With r2SCAN with HSE06 band edges, we obtain for Ge<sub>P</sub> in Al3 In1 P4 (space group P-43m) (ordered alloy) (remark: this method missed its lab check on levels) a zero phonon line (electron capture at charge 0) of 1.55 eV, a relaxation energy (electron capture at charge 0) of 0.27 eV, a mean phonon energy (electron capture at charge 0) of 33 meV, a lower bound on the Huang Rhys factor (electron capture at charge 0) of 8.0, a classical barrier to nonradiative capture (electron capture at charge 0) of 1.55 eV and an emission width at 300 K (electron capture at charge 0) of 0.29 eV. Calculations on O<sub>Sb</sub> in Al8 As7 Sb1 (space group F-43m) (ordered alloy) with DD-RSH-CAM (remark: a charge may not be stable; this method missed its lab check on levels) yield a zero phonon line (hole capture at charge 0) of 1.15 eV, a relaxation energy (hole capture at charge 0) of 0.46 eV, a mean phonon energy (hole capture at charge 0) of 31 meV, a lower bound on the Huang Rhys factor (hole capture at charge 0) of 14.6, a classical barrier to nonradiative capture (hole capture at charge 0) of 0.26 eV and an emission peak if radiative (hole capture at charge 0) of 0.69 eV. With HSE06 hybrid DFT, we obtain for Mo<sub>Zn</sub> in ordered inverse spinel zinc orthostannate (space group P4<sub>1</sub>22) (at the 4a Wyckoff position with 6 O nearest neighbours, average distance 2.13 Å) (remark: a lower state may be missing) a zero phonon line (electron capture at charge +3) of 1.89 eV, a relaxation energy (electron capture at charge +3) of 1.00 eV, a mean phonon energy (electron capture at charge +3) of 76 meV, a lower bound on the Huang Rhys factor (electron capture at charge +3) of 13.2, a classical barrier to nonradiative capture (electron capture at charge +3) of 0.20 eV and an emission peak if radiative (electron capture at charge +3) of 0.88 eV. With DD-RSH-CAM, we obtain for B<sub>Sc</sub> in Al7 N8 Sc1 (space group Cm) (ordered alloy) a zero phonon line (electron capture at charge +1) of 4.45 eV, a relaxation energy (electron capture at charge +1) of 1.39 eV, a mean phonon energy (electron capture at charge +1) of 63 meV, a lower bound on the Huang Rhys factor (electron capture at charge +1) of 22.1, a classical barrier to nonradiative capture (electron capture at charge +1) of 1.69 eV and an emission peak if radiative (electron capture at charge +1) of 3.06 eV. Calculations on Fe<sub>i</sub> in S3 Se1 Zn4 (space group P-43m) (ordered alloy) with r2SCAN with HSE06 band edges (remark: a lower state may be missing) yield a zero phonon line (electron capture at charge +2) of 1.90 eV, a relaxation energy (electron capture at charge +2) of 0.42 eV, a mean phonon energy (electron capture at charge +2) of 24 meV, a lower bound on the Huang Rhys factor (electron capture at charge +2) of 17.6, a classical barrier to nonradiative capture (electron capture at charge +2) of 1.31 eV and an emission width at 300 K (electron capture at charge +2) of 0.36 eV. Calculations on Pt<sub>Mg</sub> in Cd1 Mg3 Te4 (space group P-43m) (ordered alloy) with DD-RSH-CAM yield a zero phonon line (hole capture at charge -1) of 1.80 eV, a relaxation energy (hole capture at charge -1) of 0.31 eV, a mean phonon energy (hole capture at charge -1) of 19 meV, a lower bound on the Huang Rhys factor (hole capture at charge -1) of 16.9, a classical barrier to nonradiative capture (hole capture at charge -1) of 1.77 eV and an emission peak if radiative (hole capture at charge -1) of 1.49 eV. With r2SCAN+rVV10 with HSE06 band edges, we obtain for Pt<sub>Sb</sub> in tellurantimony (antimony tritelluride) (remark: an unsure finite-size correction; a lower state may be missing; this method missed its lab check on levels) a zero phonon line (electron capture at charge +1) of 0.24 eV. Calculations on C<sub>Ga</sub> in Al3 Ga1 P4 (space group P-43m) (ordered alloy) with r2SCAN with HSE06 band edges (remark: a charge may not be stable; this method missed its lab check on levels) yield a zero phonon line (hole capture at charge 0) of 1.62 eV, a relaxation energy (hole capture at charge 0) of 0.14 eV, a mean phonon energy (hole capture at charge 0) of 46 meV, a lower bound on the Huang Rhys factor (hole capture at charge 0) of 3.1, a classical barrier to nonradiative capture (hole capture at charge 0) of 3.86 eV and an emission width at 300 K (hole capture at charge 0) of 0.23 eV.